DFT results

compound  symmetry  theory  result
Mg14 Mn1 O16 Zn1  Pmmm, no. 47  r2SCAN+U  rms displacement at 298 K (Mg, a) 0.065 Å; rms displacement at 298 K (Mg, b) 0.064 Å; rms displacement at 298 K (Mg, c) 0.064 Å; rms displacement at 298 K (Zn, a) 0.066 Å; rms displacement at 298 K (Zn, b) 0.061 Å; rms displacement at 298 K (Zn, c) 0.072 Å
MoPt2-type WPt2  -  r²SCAN  rms displacement at 298 K (W, a) 0.059 Å; rms displacement at 298 K (W, b) 0.048 Å; rms displacement at 298 K (W, c) 0.053 Å; rms displacement at 298 K (Pt, a) 0.055 Å; rms displacement at 298 K (Pt, b) 0.054 Å; rms displacement at 298 K (Pt, c) 0.051 Å
Ag1 Cd1 Ga1 Te3  Cm, no. 8  r2SCAN+rVV10  rms displacement at 298 K (Ga, a) 0.127 Å; rms displacement at 298 K (Ga, b) 0.135 Å; rms displacement at 298 K (Ga, c) 0.130 Å; rms displacement at 298 K (Te, a) 0.132 Å; rms displacement at 298 K (Te, b) 0.143 Å; rms displacement at 298 K (Te, c) 0.130 Å
CsNiCl3  P63/mmc  r2SCAN+U+rVV10  rms displacement at 298 K (Cs, c) 0.170 Å; rms displacement at 298 K (Cs, perpendicular to c) 0.139 Å; rms displacement at 298 K (Ni, c) 0.107 Å; rms displacement at 298 K (Ni, perpendicular to c) 0.119 Å; rms displacement at 298 K (Cl, c) 0.125 Å; rms displacement at 298 K (Cl, perpendicular to c) 0.129 Å
NiV(BO3)2  P-1  r2SCAN+U  rms displacement at 298 K (Ni, a) 0.061 Å; rms displacement at 298 K (Ni, b) 0.063 Å; rms displacement at 298 K (Ni, c) 0.065 Å; rms displacement at 298 K (V, a) 0.055 Å; rms displacement at 298 K (V, b) 0.057 Å; rms displacement at 298 K (V, c) 0.058 Å
Ag2Bi2Al2S3Cl8  P-62c  r2SCAN+rVV10  rms displacement at 298 K (S, c) 0.155 Å; rms displacement at 298 K (S, perpendicular to c) 0.133 Å; rms displacement at 298 K (Cl, c) 0.180 Å; rms displacement at 298 K (Cl, perpendicular to c) 0.196 Å
Mn1 Na1 O4 V1  Pnma, no. 62  r2SCAN+U  rms displacement at 298 K (Na, a) 0.153 Å; rms displacement at 298 K (Na, b) 0.123 Å; rms displacement at 298 K (Na, c) 0.116 Å; rms displacement at 298 K (Mn, a) 0.108 Å; rms displacement at 298 K (Mn, b) 0.121 Å; rms displacement at 298 K (Mn, c) 0.106 Å
Bi1 La2  I4/mmm, no. 139  r2SCAN+rVV10  rms displacement at 298 K (La, c) 0.097 Å; rms displacement at 298 K (La, perpendicular to c) 0.106 Å; rms displacement at 298 K (Bi, c) 0.094 Å; rms displacement at 298 K (Bi, perpendicular to c) 0.096 Å
Gd1 O8 V2 Y1  I-4m2, no. 119  r²SCAN  rms displacement at 298 K (Gd, c) 0.064 Å; rms displacement at 298 K (Gd, perpendicular to c) 0.071 Å; rms displacement at 298 K (Y, c) 0.066 Å; rms displacement at 298 K (Y, perpendicular to c) 0.073 Å; rms displacement at 298 K (V, c) 0.060 Å; rms displacement at 298 K (V, perpendicular to c) 0.071 Å
Ni4 Si1 Tb1  Cmmm, no. 65  r²SCAN  rms displacement at 298 K (Tb, a) 0.069 Å; rms displacement at 298 K (Tb, b) 0.073 Å; rms displacement at 298 K (Tb, c) 0.083 Å; rms displacement at 298 K (Ni, a) 0.077 Å; rms displacement at 298 K (Ni, b) 0.077 Å; rms displacement at 298 K (Ni, c) 0.065 Å
Ca1 F5 Ti1  C2/c, no. 15  r2SCAN+U  rms displacement at 298 K (F, a) 0.148 Å; rms displacement at 298 K (F, b) 0.137 Å; rms displacement at 298 K (F, c) 0.151 Å
Al8 Fe4 Sc1  I4/mmm, no. 139  r²SCAN  rms displacement at 298 K (Sc, c) 0.078 Å; rms displacement at 298 K (Sc, perpendicular to c) 0.080 Å; rms displacement at 298 K (Fe, c) 0.061 Å; rms displacement at 298 K (Fe, perpendicular to c) 0.063 Å; rms displacement at 298 K (Al, c) 0.077 Å; rms displacement at 298 K (Al, perpendicular to c) 0.073 Å
cementite-type tricobalt carbide  -  r²SCAN  rms displacement at 298 K (Co, a) 0.064 Å; rms displacement at 298 K (Co, b) 0.070 Å; rms displacement at 298 K (Co, c) 0.070 Å; rms displacement at 298 K (C, a) 0.065 Å; rms displacement at 298 K (C, b) 0.107 Å; rms displacement at 298 K (C, c) 0.076 Å
S3 Sc1 Y1  Pnma, no. 62  r²SCAN  rms displacement at 298 K (S, a) 0.088 Å; rms displacement at 298 K (S, b) 0.105 Å; rms displacement at 298 K (S, c) 0.096 Å
neodymium oxysulphide  P-3m1, no. 164  r²SCAN  rms displacement at 298 K (Nd, c) 0.066 Å; rms displacement at 298 K (Nd, perpendicular to c) 0.065 Å; rms displacement at 298 K (O, c) 0.077 Å; rms displacement at 298 K (O, perpendicular to c) 0.078 Å; rms displacement at 298 K (S, c) 0.073 Å; rms displacement at 298 K (S, perpendicular to c) 0.080 Å
Cs3 Na2 P3 Sn1  Cmce, no. 64  r2SCAN+rVV10  rms displacement at 298 K (Sn, a) 0.101 Å; rms displacement at 298 K (Sn, b) 0.101 Å; rms displacement at 298 K (Sn, c) 0.107 Å; rms displacement at 298 K (P, a) 0.113 Å; rms displacement at 298 K (P, b) 0.115 Å; rms displacement at 298 K (P, c) 0.126 Å
columbite-type zinc metavanadate  -  r²SCAN  rms displacement at 298 K (Zn, a) 0.082 Å; rms displacement at 298 K (Zn, b) 0.093 Å; rms displacement at 298 K (Zn, c) 0.076 Å; rms displacement at 298 K (V, a) 0.066 Å; rms displacement at 298 K (V, b) 0.066 Å; rms displacement at 298 K (V, c) 0.064 Å
Ga1 Ge1 Li1 O4  R-3, no. 148  r²SCAN  rms displacement at 298 K (O, c) 0.089 Å; rms displacement at 298 K (O, perpendicular to c) 0.102 Å
Cu1 In1 Sr1 Te3  P2_1/m, no. 11  r2SCAN+rVV10  rms displacement at 298 K (In, a) 0.134 Å; rms displacement at 298 K (In, b) 0.119 Å; rms displacement at 298 K (In, c) 0.124 Å; rms displacement at 298 K (Te, a) 0.118 Å; rms displacement at 298 K (Te, b) 0.110 Å; rms displacement at 298 K (Te, c) 0.108 Å
Ca1 Ge1 O6 Se1  P312, no. 149  r²SCAN  rms displacement at 298 K (Ca, c) 0.071 Å; rms displacement at 298 K (Ca, perpendicular to c) 0.084 Å; rms displacement at 298 K (Ge, c) 0.075 Å; rms displacement at 298 K (Ge, perpendicular to c) 0.057 Å; rms displacement at 298 K (Se, c) 0.068 Å; rms displacement at 298 K (Se, perpendicular to c) 0.055 Å
Na1 O6 Os1 Pr2  P2_1/c, no. 14  r²SCAN  rms displacement at 298 K (Os, a) 0.060 Å; rms displacement at 298 K (Os, b) 0.058 Å; rms displacement at 298 K (Os, c) 0.059 Å; rms displacement at 298 K (O, a) 0.087 Å; rms displacement at 298 K (O, b) 0.083 Å; rms displacement at 298 K (O, c) 0.088 Å
B2 Bi1 F1 O4  P3_2, no. 145  r²SCAN  rms displacement at 298 K (Bi, c) 0.074 Å; rms displacement at 298 K (Bi, perpendicular to c) 0.073 Å; rms displacement at 298 K (B, c) 0.071 Å; rms displacement at 298 K (B, perpendicular to c) 0.072 Å; rms displacement at 298 K (O, c) 0.081 Å; rms displacement at 298 K (O, perpendicular to c) 0.087 Å
double perovskite Eu2HoTaO6  -  r²SCAN  rms displacement at 298 K (Ta, a) 0.059 Å; rms displacement at 298 K (Ta, b) 0.057 Å; rms displacement at 298 K (Ta, c) 0.056 Å; rms displacement at 298 K (O, a) 0.088 Å; rms displacement at 298 K (O, b) 0.089 Å; rms displacement at 298 K (O, c) 0.089 Å
Al1 Cr1 O6 Sb1  P4_2nm, no. 102  r2SCAN+U  rms displacement at 298 K (O, c) 0.060 Å; rms displacement at 298 K (O, perpendicular to c) 0.068 Å